Computed values

At the r²SCAN level, HoMo₂SbO₉ (space group C2/c) shows an electron effective mass of 2.70 m0.
At the r²SCAN+U+rVV10 level, RbTiCl₄ (space group C2/c) shows an electron effective mass of 5.30 m0.
According to r²SCAN+rVV10, CuCrO4 (space group Imma) has an electron effective mass of 5.30 m0.
According to r²SCAN, AgTi₄(PO₄)₆ (space group P1̄) has an electron effective mass of 3.20 m0.
At the r²SCAN level, Ag₂CdZnF₈ (space group P1̄) shows an electron effective mass of 5.40 m0.
At the r²SCAN+rVV10 level, Fr(NH3)2NH2 (space group C2221) shows an electron effective mass of 0.41 m0.
According to r²SCAN, Am₅As₂O₁₀Cl (space group C2/m) has an electron effective mass of 23.00 m0.
At the r²SCAN+U level, Na₂CrCl₆ (space group P2₁/c) shows an electron effective mass of 3.70 m0.
At the r²SCAN level, TlNpMoO₆ (space group P3̄1c) shows an electron effective mass of 3.60 m0.
According to r²SCAN+rVV10, Cs₂K₂BeAs₂ (space group R3̄m) has an electron effective mass of 0.36 m0.
According to r²SCAN+rVV10, BaCaCdSb2 (space group Cmc21) has an electron effective mass of 0.31 m0.
According to r²SCAN+rVV10, GaAl₂Te₃ (space group C2/m) has an electron effective mass of 0.30 m0.
At the r²SCAN+rVV10 level, Te3Br (space group P-1) shows an electron effective mass of 0.37 m0.
At the r²SCAN+U+rVV10 level, InVBr₃ (space group Pnma) shows an electron effective mass of 0.53 m0.
According to r²SCAN, BaHgPdF₆ (space group C2) has an electron effective mass of 2.30 m0.
According to r²SCAN+U+rVV10, TiCl₃ (space group C2/c) has an electron effective mass of 17.00 m0.